ZrVW (Imma), +2.4% biaxial strain parallel to (010) by DFT-PBE => longest center-to-vertex distance in the Zr coordination polyhedron 3.321 Å, perpendicular strain ε⊥ along the (010) normal -2.902 %